Electrons as charge carriers in Al6Cd4O12S (I-43m, no. 217) was studied in r2SCAN+SOC, where its Seebeck coefficient (1e+18 cm⁻³ doping, 600 K) equals -465 μV K⁻¹, its Seebeck coefficient (1e+19 cm⁻³ doping, 600 K) equals -271 μV K⁻¹ and its Seebeck coefficient (1e+20 cm⁻³ doping, 600 K) equals -105 μV K⁻¹.

Within r2SCAN+SOC, electrons as charge carriers in MoRh2O6 (P4_2/mnm, no. 136) (remark: The undoped crystal's own electrons and holes change the coefficient by 10 μV/K or more up to 10²¹ per cm³ at 300 K, up to 10²¹ at 600 K and up to 10²¹ at 900 K, and the second set's often at heavier doping and lower temperature too. Those values, of which some even have their sign reversed, hang on the overlap, and on giving electrons and holes the same relaxation time. r2SCAN can close a real gap. HSE06 gives these bands a gap of 0.63 eV) is found to have a Seebeck coefficient (1e+18 cm⁻³ doping, 600 K) of -6 μV K⁻¹, a Seebeck coefficient (1e+19 cm⁻³ doping, 600 K) of -7 μV K⁻¹, a Seebeck coefficient (1e+20 cm⁻³ doping, 600 K) of -10 μV K⁻¹ and a Seebeck coefficient (1e+21 cm⁻³ doping, 600 K) of -40 μV K⁻¹.

Within r2SCAN+SOC, holes in NbGa3Ba3Si2O14 (P321, no. 150) (remark: The holes are so heavy that they may hop rather than move in bands, which the calculation assumes) is found to have a Seebeck coefficient (1e+18 cm⁻³ doping, 600 K) of 779 μV K⁻¹, a Seebeck coefficient (1e+19 cm⁻³ doping, 600 K) of 580 μV K⁻¹, a Seebeck coefficient (1e+20 cm⁻³ doping, 600 K) of 382 μV K⁻¹ and a Seebeck coefficient (1e+21 cm⁻³ doping, 600 K) of 186 μV K⁻¹.

Holes in Rh2CaB2 (Fddd, no. 70) was studied in HSE06+SOC, where its Seebeck coefficient (1e+18 cm⁻³ doping, 600 K) equals 7 μV K⁻¹, its Seebeck coefficient (1e+19 cm⁻³ doping, 600 K) equals 8 μV K⁻¹, its Seebeck coefficient (1e+20 cm⁻³ doping, 600 K) equals 9 μV K⁻¹ and its Seebeck coefficient (1e+21 cm⁻³ doping, 600 K) equals 22 μV K⁻¹.